First-principles data

germanium telluride (GeTe) (space group R3m, #160), polar rhombohedral structure, in biaxial tension in (0001), equal strains in the plane, free along its normal | HSE06 on r2SCAN geometries (remark: not checked against measurements; a rough estimate, from a coarse k-mesh; in r2SCAN an instability sets in before the peak) | ideal biaxial strength estimated at the r2SCAN peak strain 7.77 GPa